DFT results

| Crystal | Space group | Case | Method | Remark | Result |
|---|---|---|---|---|---|
| Na3YI6 | R-3 | - | PBE | - | theoretical band gap 3.33 eV |
| CaPbTc2O6 | Pmn21 | - | r²SCAN | - | largest atomic magnetic moment 1.53 Bohr magnetons; net magnetization 0.00 T; energy advantage of parallel spin alignment over the best alternative arrangement -265 meV per magnetic atom |
| Ba2EuSbO6 | I4/m | - | r²SCAN+rVV10 | - | theoretical Eg^dir 0.55 eV |
| V6P2N | P-62m | - | r²SCAN | - | average volume per atom 11.3 Å^3/atom |
| ZrSe2S | P21/m | - | HSE06 | - | theoretical band gap 1.47 eV |
| LiEuGaS3 | C2/m | - | r²SCAN | - | average volume per atom 27.5 Å^3/atom |
| CsAu(OH)4 | Amm2 | - | r²SCAN+rVV10 | - | heat of formation -1.06 eV per atom |
| Cs2Sr2U2O9 | P-3m1 | - | r²SCAN | - | total magnetic moment per atom 0.00 μB per atom |
| YAc3Te6 | P21/m | - | HSE06 | - | theoretical Eg^dir 0.88 eV |
| Mg5PbBi2 | P-3m1 | compare: mixture | LDA against the same mixture | - | LDA decomposition energy (compound minus competing-phase mixture) 19 meV atom⁻¹ |
| MgMnReTcO6 | P1 | - | r²SCAN+U | - | largest atomic magnetic moment 4.04 Bohr magnetons; net magnetization 0.54 T; energy advantage of parallel spin alignment over the best alternative arrangement 5 meV per magnetic atom |
| SrCoAsF | P4/nmm | - | r²SCAN | the magnetic order is undecided | total magnetic moment per atom 0.15 μB per atom |
| WCo2Ni | Ama2 | - | r²SCAN | - | total magnetic moment per atom 0.00 μB per atom |
| K2(NH3)H2 | P3m1 | - | PBE | - | heat of formation -0.21 eV per atom |
| KSrSb | P63/mmc | - | PBE | - | D_calc 3.83 g/cc; energy above the lowest-energy combination of other phases -23 meV atom⁻¹; cohesive energy per atom 2.51 eV per atom |
| HfONH | P-421m | - | r²SCAN+D4 | - | D_calc 9.83 g/cc; energy above the lowest-energy combination of other phases 89 meV atom⁻¹ |
| Li4Ge3O8 | P4132 | spin polarisation off | r²SCAN+U | - | theoretical band gap 4.87 eV |
| Cs2PbTeO6 | Fm-3m | - | r²SCAN+rVV10 | - | shear modulus G 53 GPa; modulus of elasticity in tension 132 GPa |
| Na2LaAuO3 | P4/mmm | - | r²SCAN | - | total magnetic moment per atom 0.00 μB per atom |
| vaterite-type YBO3 | C2/c | - | diffusion Monte Carlo on cohesion (with LDA's fixed nodes) | - | diffusion Monte Carlo cohesive energy 7.25 eV per atom |
| Cs2SrI6 | P4/mnc | - | PBE | - | average volume per atom 62.8 Å^3/atom |
| Tl2CuBeF6 | C2/c | - | r²SCAN | - | average volume per atom 15.7 Å^3/atom |
| CsK2Zn3Sb3 | P63/mcm | - | HSE06 | - | theoretical band gap 1.31 eV |
| MgPdAl2 | Cmcm | - | r²SCAN | - | B0 96 GPa |
| LaPd2Al3 | C2/m | - | PBEsol, quasi-harmonic to first order | - | direction-averaged linear CTE at 300 K from PBEsol 11.6 10⁻⁶/K; mean linear CTE (300–1000 K, PBEsol) 12.3 10⁻⁶/K; PBEsol Grüneisen parameter γ at 300 K 1.70; (∂P/∂T)_V at 300 K from PBEsol 3.55 MPa/K |
| Tl2SnS3 | C2/m | - | r²SCAN+rVV10 | the crystal is unstable | negative of the reaction energy for O2 uptake 4.23 eV per molecule |
| Nb3Ni4Sb4 | P-43m | - | r²SCAN | - | discrepancy between the Ni d states below EF and those of Cu 0.12 eV |
| TlBiFeO3Cl | P4/nmm | element: Fe | PBEsol+U+V | - | mean linear-response U 6.16 eV; mean extended Hubbard parameter V for metal–ligand pairs (linear response) 1.06 eV; fraction of d character at the top of the valence band in PBEsol+U+V 6 % |
| MnTiN2 | P4/mmm | - | r²SCAN | - | largest atomic magnetic moment 3.32 Bohr magnetons; net magnetization 0.00 T; magnitude of the spin polarization at the Fermi level 0.0 %; energy advantage of parallel spin alignment over the best alternative arrangement -39 meV per magnetic atom |
| LaIr3Zn2 | P6/mmm | - | r²SCAN | - | total magnetic moment per atom 0.00 μB per atom |
| Rb2PtAu2 | Cmcm | - | r²SCAN | - | heat of formation -0.21 eV per atom |
| V3Sb2 | C2/m | no spin | r²SCAN | - | heat of formation -0.22 eV per atom |